formula  space group  method  result
Ca2RhPt3Sb4  P-4m2  r²SCAN  unscreened Drude ħω_p 3.92 eV; lowest unscreened intraband plasma energy over electric-field directions 3.05 eV; position of the lowest plasmon resonance 13.83 eV; localized surface plasmon resonance quality factor −ε1/ε2 at 633 nm 0.38; solar absorptance αs (opaque) 43 %; visible light transmittance of a 10 nm film 42 %
CuRhCaSr  #38  r²SCAN  unscreened Drude ħω_p 2.21 eV; lowest unscreened intraband plasma energy over electric-field directions 1.98 eV; position of the lowest plasmon resonance 6.20 eV; localized surface plasmon resonance quality factor −ε1/ε2 at 633 nm 0.19; solar absorptance αs (opaque) 47 %; visible light transmittance of a 10 nm film 37 %
Al2GaAgSr  #44  r²SCAN  unscreened Drude ħω_p 5.26 eV; lowest unscreened intraband plasma energy over electric-field directions 5.00 eV; position of the lowest plasmon resonance 12.79 eV; solar absorptance αs (opaque) 43 %; visible light transmittance of a 10 nm film 23 %; hyperbolic spectral bandwidth Δ(ħω) 0.00 eV
Y2HfAs3  I4/mmm  r²SCAN  unscreened Drude ħω_p 4.30 eV; position of the lowest plasmon resonance 17.39 eV; solar absorptance αs (opaque) 59 %; visible light transmittance of a 10 nm film 43 %; hyperbolic spectral bandwidth Δ(ħω) 0.00 eV; mean imaginary part of the interband dielectric function from 800 to 2500 nm 4.8
YbRh3B2  P6/mmm  r²SCAN  unscreened Drude ħω_p 2.94 eV; lowest unscreened intraband plasma energy over electric-field directions 2.61 eV; position of the lowest plasmon resonance 13.28 eV; localized surface plasmon resonance quality factor −ε1/ε2 at 633 nm 0.03; solar absorptance αs (opaque) 47 %; visible light transmittance of a 10 nm film 28 %
Au4PdIr3La8  #166  r²SCAN  unscreened Drude ħω_p 3.44 eV; lowest unscreened intraband plasma energy over electric-field directions 3.25 eV; position of the lowest plasmon resonance 11.17 eV; localized surface plasmon resonance quality factor −ε1/ε2 at 633 nm 0.91; solar absorptance αs (opaque) 43 %; visible light transmittance of a 10 nm film 44 %
SrPt2In  R-3m  r²SCAN  unscreened Drude ħω_p 5.30 eV; lowest unscreened intraband plasma energy over electric-field directions 2.44 eV; position of the lowest plasmon resonance 10.31 eV; localized surface plasmon resonance quality factor −ε1/ε2 at 633 nm 0.92; solar absorptance αs (opaque) 38 %; visible light transmittance of a 10 nm film 49 %
Rh2Zr3Hf2  #12  r²SCAN  unscreened Drude ħω_p 3.04 eV; lowest unscreened intraband plasma energy over electric-field directions 2.66 eV; position of the lowest plasmon resonance 13.56 eV; localized surface plasmon resonance quality factor −ε1/ε2 at 633 nm 0.03; solar absorptance αs (opaque) 41 %; visible light transmittance of a 10 nm film 21 %
Sr2Rh3Ir2B4  Fmmm  r²SCAN  unscreened Drude ħω_p 3.32 eV; lowest unscreened intraband plasma energy over electric-field directions 3.15 eV; position of the lowest plasmon resonance 14.61 eV; solar absorptance αs (opaque) 51 %; visible light transmittance of a 10 nm film 26 %; hyperbolic spectral bandwidth Δ(ħω) 0.00 eV
Ga3Pt5  #55  r²SCAN  unscreened Drude ħω_p 3.87 eV; lowest unscreened intraband plasma energy over electric-field directions 3.27 eV; position of the lowest plasmon resonance 18.10 eV; localized surface plasmon resonance quality factor −ε1/ε2 at 633 nm 0.20; solar absorptance αs (opaque) 41 %; visible light transmittance of a 10 nm film 20 %
CoHf2  #62  r²SCAN  unscreened Drude ħω_p 3.09 eV; lowest unscreened intraband plasma energy over electric-field directions 2.67 eV; position of the lowest plasmon resonance 17.06 eV; solar absorptance αs (opaque) 47 %; visible light transmittance of a 10 nm film 21 %; hyperbolic spectral bandwidth Δ(ħω) 0.00 eV
PtPd2Mg4  #166  r²SCAN  unscreened Drude ħω_p 5.87 eV; lowest unscreened intraband plasma energy over electric-field directions 5.80 eV; position of the lowest plasmon resonance 14.00 eV; localized surface plasmon resonance quality factor −ε1/ε2 at 633 nm 1.0; solar absorptance αs (opaque) 27 %; visible light transmittance of a 10 nm film 35 %